compound; system; theory; remark; mean ICOHP of the intact O–Ti back bonds after modification, for surface O bonded to 1 added H [eV]
initially bare anatase TiO2(101), after adsorbing 7.8 HCl per nm²; 1.16 nm² cell; r2SCAN+rVV10; "a rebuilt layer, which a real surface needn't reach; from a provisional projection"; -3.94